1. Ga₂ZnTe₂S₂ [No. 1]: r²SCAN and r²SCAN+rVV10 refractive index with the optical electric field at polar angle 84° from the z-axis and azimuthal angle −178° from the x-axis 2.633, refractive index with the optical electric field at polar angle 56° from the z-axis and azimuthal angle 87° from the x-axis 2.704, refractive index with the optical electric field at polar angle 35° from the z-axis and azimuthal angle −80° from the x-axis 2.824